Computed values

We ran ωB97X-D3(BJ) on the transition state of the gas-phase ligand exchange Ru(MeCp)2 + AlH3 → RuH(MeCp) + AlH2(MeCp) (reaction step 1 of 2 on the singlet potential energy surface) and found that its Al-C distance (bond that the reaction forms) is 2.24 Å and its Al-C Mayer bond order (bond that the reaction forms) is 0.47.

We ran ωB97X-D3(BJ) on the gas-phase ligand exchange Al(CH3CH(CH3)O)(CH3)2 + AlCl3 → Al(CH3CH(CH3)O)(CH3)Cl + Al(CH3)Cl2 and found that its Al-C distance (reacting bond in the first reactant) is 1.95 Å, its Al-C Mayer bond order (reacting bond in the first reactant) is 1.08, its Hirshfeld charge on the Al in the first reactant is 0.61 e, its Al-Cl distance (reacting bond in the second reactant) is 2.07 Å, its Al-Cl Mayer bond order (reacting bond in the second reactant) is 1.27 and its Hirshfeld charge on the Al in the second reactant is 0.54 e.

When gaseous AlMe2(NSi2H6)⁻ (doublet, anion of: (disilylamido)dimethylaluminium) is calculated with ωB97X-D3(BJ), the Al-C distance (center to ligand) is 2.006 Å, the Al-N distance is 1.909 Å, the C-Al-C angle is 112 degrees and the C-Al-N angle is 107 degrees.

We ran ωB97X-D3(BJ) on an intermediate of the gas-phase ligand exchange Ir(MeCp)(chd) + AlCl3 → Ir(chd)Cl + Al(MeCp)Cl2 (singlet, with both the old and the new bonds; chd: 1,3-cyclohexadiene) and found that its Al-C distance (bond that the reaction forms) is 1.99 Å and its Al-C Mayer bond order (bond that the reaction forms) is 1.04.

When gaseous AlMe2(NSi2H6) (name: (disilylamido)dimethylaluminium) is calculated with ωB97X-D3(BJ), the Al-C distance (center to ligand) is 1.949 Å, the Al-N distance is 1.800 Å, the C-Al-C angle is 125 degrees, the smallest C-Al-N angle is 115 degrees and the largest C-Al-N angle is 120 degrees.

We ran ωB97X-D3(BJ) on the product complex of the gas-phase ligand exchange ScCp3 + Al(CH3)3 → Sc(CH3)Cp2 + Al(CH3)2Cp (spin-zero state) and found that its Al-C distance (bond that the reaction forms) is 2.04 Å and its Al-C Mayer bond order (bond that the reaction forms) is 1.07.

We ran ωB97X-D3(BJ) on the transition state of the gas-phase ligand exchange Ru(EtCp)(dmpd) + AlH3 → RuH(dmpd) + AlH2(EtCp) (singlet path, step 1 of 2; dmpd: 2,4-dimethylpentadienyl) and found that its Al-C distance (bond that the reaction forms) is 2.22 Å and its Al-C Mayer bond order (bond that the reaction forms) is 0.48.

We ran ωB97X-D3(BJ) on gaseous AlMe2(SH)⁻ (doublet, anion of: dimethyl(sulfanyl)aluminium) and found that its Al-C distance (center to ligand) is 2.008 Å, its Al-S distance is 2.315 Å, its C-Al-C angle is 113 degrees, its smallest C-Al-S angle is 104 degrees and its largest C-Al-S angle is 109 degrees.

When gaseous AlMe2F (name: fluorodimethylaluminium) is calculated with ωB97X-D3(BJ), the Al-C distance (center to ligand) is 1.943 Å, the Al-F distance is 1.666 Å, the C-Al-C angle is 126 degrees, the smallest C-Al-F angle is 116 degrees and the largest C-Al-F angle is 117 degrees.

We ran ωB97X-D3(BJ) on the gas-phase reaction Al(C2H5)3 + HCOOH → Al(C2H5)2(HCOO) + C2H6 and found that its Al-C distance (reacting bond in the first reactant) is 1.96 Å, its Al-C Mayer bond order (reacting bond in the first reactant) is 1.03, its Hirshfeld charge on the Al in the first reactant is 0.57 e, its H-O distance (reacting bond in the second reactant) is 0.97 Å and its H-O Mayer bond order (reacting bond in the second reactant) is 0.95.

When the transition state of the gas-phase reaction Al(CH3)3 + SiCl(OSiH3)3 → Al(CH3)2Cl + Si(CH3)(OSiH3)3 (singlet path; second reactant: a molecular model of a chloride; surface modeled: silica) is calculated with ωB97X-D3(BJ), the Al-C distance (breaking bond) is 2.06 Å, the Al-C Mayer bond order (breaking bond) is 0.67, the Si-Cl distance (breaking bond) is 2.22 Å, the Si-Cl Mayer bond order (breaking bond) is 0.70, the Al-Cl distance (forming bond) is 2.32 Å and the Al-Cl Mayer bond order (forming bond) is 0.54.

We ran ωB97X-D3(BJ) on the transition state for the gas-phase ligand-exchange reaction SiCl(CH3)3 + AlCl3 → SiCl2(CH3)2 + Al(CH3)Cl2 (singlet reaction channel) and found that its Al-C distance (forming bond) is 1.99 Å and its Al-C Mayer bond order (forming bond) is 0.83.